First-principles data

formula & space group & case & method & result \\
\hline
WV2 & Fd-3m & lattice parameters set to TaV2 values & r²SCAN & mean NN distance 2.657 Å; mean bond length between the W site and its 16 nearest neighbours 2.979 Å \\
Li3RhO4 & Cmmm & - & revPBE0 & calculated E_g 2.99 eV \\